{"compound": "c-Si", "system": "substitutional Al impurity next to an interstitial Cr atom, charge 0, spin 5/2, about C3v symmetry, nucleus: Si with 4 Si at 2.35 to 2.36 Å, 4.5 Å from the atom with the most spin, mean of 6 alike", "method": "hybrid DFT (HSE06)", "spin-up minus spin-down electron count in the atom's Voronoi cell [electrons]": 0.009, "s contribution to the site's PAW-sphere spin magnetisation [electrons]": 0.001, "atomic d spin population ρd (PAW sphere) [electrons]": 0.001}